Ba3ZrS5 (I4/mcm)
functional: r2SCAN+rVV10
E_hull: 63 meV atom⁻¹
E_coh: 5.35 eV atom⁻¹
ρ: 4.29 g/cm^3

hexagonal BaPd₂Al₉ (P6/mmm)
functional: DFT-r2SCAN
5p orbital population per Ba atom (occupied states): 5.9
EF-referenced center of mass of the occupied Ba 5p partial DOS: -14.33 eV
4d orbital population per Pd atom (occupied states): 9.3
EF-referenced center of mass of the occupied Pd 4d partial DOS: -5.63 eV
3p orbital population per Al atom (occupied states): 2.2
EF-referenced center of mass of the occupied Al 3p partial DOS: -4.02 eV

Sc3AuAl3Sn2 (P-62m)
functional: DFT-r2SCAN
G: 39.5 GPa
elastic modulus: 103 GPa
Poisson's ratio: 0.31
ρ: 5.99 g/cm^3
inverse volume compressibility: 88.0 GPa
universal anisotropy index A^U: 0.36

Li2Pb(OH)6 (P21/c)
functional: DFT-r2SCAN
6s orbital population per Pb atom (occupied states): 0.9
mean energy of the filled lead 6s states measured from the valence band edge: -6.84 eV
6p orbital population per Pb atom (occupied states): 1.0
mean energy of the filled lead 6p states measured from the valence band edge: -3.26 eV
2p orbital population per O atom (occupied states): 5.0
mean energy of the filled oxygen 2p states measured from the valence band edge: -1.91 eV

monoclinic Na₂Pb₂MgO₆ (C2/m)
functional: DFT-r2SCAN
average Na Bader charge: 0.88 e
average Pb Bader charge: 2.05 e
average Mg Bader charge: 1.75 e
average O Bader charge: -1.27 e

rhombohedral CsAsF₆ (R-3)
functional: DFT-r2SCAN
m*_DOS (electrons): 0.90 m_0
NC (300 K): 2.1e+19 per cm³
energy separation between the two lowest conduction bands: 3.98 eV
effective mass of a hole (m*h): 48 m_0
m*_DOS,h: 46 m_0
valence-band effective DOS at 300 K: 7.9e+21 per cm³

monoclinic AgPu(SO₄)₂ (C2/m)
functional: r2SCAN+U
magnetization: 0.34 T

Cu4Zn3 (I4/mmm)
functional: DFT-r2SCAN
copper 3d density of states at the Fermi energy per eV per copper atom: 0.081
zinc 3d density of states at the Fermi energy per eV per zinc atom: 0.007

triclinic C₁₂H₁₇NO₃ (P-1)
functional: r2SCAN+rVV10 shifted to the HSE06 gap
principal index of refraction at λ = 589 nm with vibration direction 14° from c: 1.53
refractive index n at 40° from [100] (λ = 589 nm): 1.74
refractive index n at 51° from [100] (λ = 589 nm): 1.78

CsAgCo2Cl8 (P1)
functional: r2SCAN+U+rVV10
separation of the two highest valence bands in the VBM spin channel: 0.00 eV

rhombohedral CdSeF₆ (R-3)
functional: DFT-r2SCAN
enthalpy of formation: -1.94 eV atom⁻¹

tetragonal Cs₄Mn₂PdF₁₂ (I4₁/amd)
functional: r2SCAN+U
average Cs Bader charge: 0.93 e
average Mn Bader charge: 2.01 e
average Pd Bader charge: 1.12 e
average F Bader charge: -0.74 e

orthorhombic WMoNiB₂ (Imm2)
functional: DFT-r2SCAN
volume: 10.2 Å3/atom

rhombohedral Li₃Ag₃ZnF₈ (R-3m)
functional: DFT-r2SCAN
effective mass of holes in the a–b plane: 10 m_0
hole effective mass along the c axis: 3.3 m_0

tetragonal AmOAt (P4/nmm)
functional: r2SCAN+rVV10
net spin moment: 2.00 μB/atom

SrAg5Ge2 (Immm)
functional: DFT-r2SCAN
mean Bader atomic volume of strontium: 19.9 Å3
mean Bader atomic volume of silver: 20.8 Å3
mean Bader atomic volume of germanium: 20.4 Å3

Y10Ga3Bi3 (P-62m)
functional: DFT-r2SCAN
d ln M/d ln V: 5.12
inverse volume compressibility: 62.3 GPa

trigonal ordered Cs₀.₅K₀.₅SnSb (P3m1)
functional: r2SCAN+rVV10
electron eff. mass (ab plane): 0.12 m_0
conduction-band effective mass along c: 0.19 m_0

Sc3CoRu2Ga3 (P-62m)
functional: DFT-r2SCAN
G: 40.5 GPa
elastic modulus: 110 GPa
Poisson's ratio: 0.36
ρ: 6.95 g/cm^3
inverse volume compressibility: 129 GPa
universal anisotropy index A^U: 0.45

tetragonal Ta₄ZnGe (P4/mcc)
functional: DFT-r2SCAN
enthalpy of formation: -0.21 eV atom⁻¹

triclinic BiMgO(AsO₄) (P-1)
functional: r2SCAN shifted to the HSE06 gap with spin–orbit coupling
zero-frequency electronic refractive index: 1.91
ε_inf: 3.65
refractive index at a wavelength of 589 nm: 1.96
optical birefringence (λ → ∞): 0.083
birefringence at 589 nm: 0.091
Abbe number (νd): 25

cubic ZrMn₄Al (F-43m)
functional: DFT-r2SCAN
elastic modulus c11: 121 GPa
elastic modulus c12: 15.8 GPa
elastic modulus c44: 79.0 GPa

tetragonal Fe₂AuAl₃ (P4/mmm)
functional: DFT-r2SCAN
plasma energy ħω_p: 3.44 eV
Fermi velocity vF (rms): 3.57 ×10⁵ m/s
product of electrical resistivity ρ and carrier mean free path λ: 16.2 ×10⁻¹⁶ Ω m²
ħω_p,min: 2.03 eV
maximum Drude plasma frequency: 3.96 eV
resistivity × MFP along the best axis: 12.1 ×10⁻¹⁶ Ω m²

MnNi14Zn (Amm2)
functional: DFT-r2SCAN
manganese 3d density of states at the Fermi energy per eV per manganese atom: 0.22
nickel 3d density of states at the Fermi energy per eV per nickel atom: 1.00
zinc 3d density of states at the Fermi energy per eV per zinc atom: 0.015